Formula, Symmetry, Case, Functional, Remark, Result
HgMgSe2, I-42d, V_Mg[0] center, r2SCAN, -, vacancy-induced change in total magnetic moment 0.00 μ_B
Al3BaCu2, Cmcm, (310) face, r2SCAN+rVV10, -, surface energy 1.17 J/m2
MoO40S7Sn8, C2, -, r2SCANh, -, atomic volume 13.4 A^3/atom
Dy3Co3Zn, Cmcm, -, r2SCAN+rVV10, -, theoretical density 9.38 g/cm3; energy relative to competing phases 25 meV atom⁻¹; DOS at E_F 0.53 per eV per atom
TiP-type HfP, P63/mmc, (10-10) face, r2SCAN, -, surface energy 1.45 J/m2
Ag3F2Se, Immm, -, r2SCAN+rVV10, -, magnetic moment 0.00 μB/atom
Y3InO6, R-3, -, HSE06, -, "minimum direct CB1–CB2 splitting near the CBM (HSE06, up to 5 eV) 1.29 eV"
Ba2FNbO9P2, P21, -, r2SCAN, -, shear modulus G 28 GPa; E-modulus 70 GPa
Fe6Ni5Rh, Cmmm, -, r2SCAN, -, atomic volume 11.5 A^3/atom
Bi2Se3, C2/m, Ga_i center, a hydrogen-like model (on r2SCAN+rVV10's band mass), a hydrogen-like estimate, depth of the donor charge transition level from the CBM 0.00 eV
Mg2ZnS3, Fdd2, -, r2SCAN, -, atomic volume 21.6 A^3/atom
HgInY, P-62m, (10-11) face, r2SCAN, -, surface energy 1.03 J/m2
monoclinic Gd2MoO6, -, (110) face, r2SCAN, -, surface energy 0.89 J/m2
NNd3Tl, Pm-3m, -, r2SCAN, -, shear modulus G 56 GPa; E-modulus 136 GPa
GdMnO3, Pnma, -, r2SCAN+U+rVV10, -, magnetic moment 0.60 μB/atom
InLu3N2, P63/mmc, -, r2SCAN, -, atomic volume 17.2 A^3/atom
AgAlHg2Te4, I-42m, -, r2SCAN+rVV10, -, compression modulus 46 GPa
AlO3Y, P63cm, -, r2SCAN, -, shear modulus G 93 GPa; E-modulus 238 GPa
AgF8O40Ti8Tl7W8, Cm, -, HSEsol, -, enthalpy of formation -2.43 eV/atom
AuCoSn2, P-3m1, "(10-10) face, spin-restricted", RPBE, -, work function φ 4.17 eV
Ag8InZn4, P-43m, -, r2SCAN, -, shear modulus G 23 GPa; E-modulus 64 GPa
TaNb7, I4/mmm, (116) surface, r2SCAN, -, surface energy 2.37 J/m2
Ba5Nb2O11, C2/c, -, r2SCAN, -, atomic volume 16.2 A^3/atom
Cu7Ga8LiO16, P1, -, r2SCAN, -, theoretical density 5.61 g/cm3; energy relative to competing phases 157 meV atom⁻¹; cohesive energy 4.48 eV/atom
Gd2O2Te, I4/mmm, -, r2SCAN, -, shear modulus G 41 GPa; E-modulus 106 GPa
Ni12P7Y2, P-6, "(21-31) face, spin-restricted", r2SCAN, -, surface energy 1.52 J/m2
AuBPd4, C2/m, (10-1) face, r2SCAN, -, r2SCAN molecular adsorption energy of H2S -0.89 eV
Ag2CdS2Se2Sn, C2, -, "the study of doping limits (r2SCAN+rVV10, against HSE06's band edges)", -, E_C − E_F at the n-type doping limit 0.061 eV; E_pin(p-type) − E_VBM 0.36 eV
BiPd2Te, P-6m2, (11-20) face, r2SCAN, -, work function φ 4.61 eV
C16Ta8TiTm7, P-1, -, PBEsol, -, atomic volume 12.2 A^3/atom
AuBe2Rh, Fm-3m, -, r2SCAN, -, shear modulus G 57 GPa; E-modulus 155 GPa
Ag2(NO3)I, P212121, -, r2SCAN, -, theoretical density 5.52 g/cm3; energy relative to competing phases -3 meV atom⁻¹; cohesive energy 3.21 eV/atom